r²SCAN+rVV10 gives acetic acid adsorbed on fluorinated rutile GeO2(110), with 5.6 terminal F and 5.6 bridging F per nm² (intact molecule, surface coverage 0.93 nm^-2) (remark: at best metastable, as a reacted form is lower in r2SCAN+rVV10) a min. d(H···F), H-bond with the adsorbed molecule's O-H as the donor of 1.88 Å, a largest Δd(C-O) on adsorption of -0.019 Å, a largest Δd(O-H) on adsorption of 0.005 Å and a largest C-C bond length change upon adsorption of 0.000 Å.
r²SCAN+rVV10 predicts that EtOH adsorbed on Si(111), with one OH on each top Si atom (coverage 0.87 per nm², intact) (remark: an idealized termination) has a r_min(H···O), hydrogen bond O–H···O with adsorbate as H donor of 1.69 Å, a largest Δd(O-H) on adsorption of 0.027 Å and a largest Δd(C-O) on adsorption of 0.013 Å.
r²SCAN+rVV10 gives hydroxylated rutile SnO2(110) with 4.7 terminal OH and 4.7 bridging OH per nm², with HCOOH adsorbed (intact molecule, surface coverage 0.78 nm^-2) a r_min(H···O), hydrogen bond O–H···O with adsorbate as H donor of 1.38 Å, a largest Δd(O-H) on adsorption of 0.103 Å, a largest Δd(C-O) on adsorption of -0.046 Å and a largest Δd(C-H) on adsorption of 0.001 Å.
r²SCAN+rVV10 gives WF6 on chlorinated α-Al2O3(0001) (5.1 nm⁻² terminal Cl, 5.1 nm⁻² bridging OH) (intact molecule, surface coverage 0.73 nm^-2) (remark: at best metastable, as a reacted form is lower in r2SCAN+rVV10) a shortest H···F hydrogen-bond distance (surface O-H donor) of 2.11 Å and a largest Δd(W-F) on adsorption of 0.035 Å.